First-principles data

formula & space group & theory & volume [Å³/atom] \\
\hline
Zr$_{4}$SbN$_{3}$ & #194 & r²SCAN & 14.6 \\
Ac$_{4}$C$_{9}$ & #220 & r²SCAN & 17.4 \\
Zr$_{7}$NbNi$_{4}$Pd$_{4}$Sn$_{8}$ & #44 & r²SCAN & 20.1 \\
BeAlPSe & #156 & r²SCAN+rVV10 & 19.0 \\
Cs$_{4}$Li$_{3}$CuSe$_{2}$S$_{2}$ & #115 & rev-vdW-DF2 & 26.5 \\
SrAg$_{2}$SiS$_{4}$ & #23 & r²SCAN+rVV10 & 21.6 \\
TaWN$_{2}$ & #187 & r²SCAN & 10.5 \\
BaLaSiO3N & Pnma & r²SCAN & 14.5 \\
LiBaAl3N4 & P42/m & r²SCAN+rVV10 & 12.0 \\
TaWCoTl & I4/mmm & r²SCAN & 17.6 \\
KCa$_{2}$Ta$_{3}$O$_{10}$ & #2 & r²SCAN & 13.9 \\
Sn$_{2}$TeSe & #166 & r²SCAN+rVV10 & 29.1 \\
TlSr$_{2}$InV$_{2}$O$_{10}$ & #2 & r²SCAN & 14.6 \\
Sb$_{7}$P & #160 & r²SCAN+D4 & 29.6 \\
Pb$_{12}$O$_{17}$ & #1 & r²SCAN & 17.8 \\
CaCu$_{2}$O$_{4}$ & #131 & r²SCAN & 12.7 \\